Within LAK on r2SCAN geometries, a Zn atom (bonded to 4 O; 3.18 Å from the defect) at an O vacancy holding one H (charge +1; as H on metal; the missing O was bonded to 2 In, 1 Ga and 1 Zn; nearest metals In at 2.0 Å, Zn at 2.1 Å, Ga at 2.2 Å, In at 2.8 Å and Zn at 3.2 Å) in InGaZnO4 in the amorphous phase (remark: such values missed their lab check; a learned potential made the glass; the sign means little, as η is near 1) is found to have a ⁶⁷Zn NQCC (C_Q) of 22.0 MHz.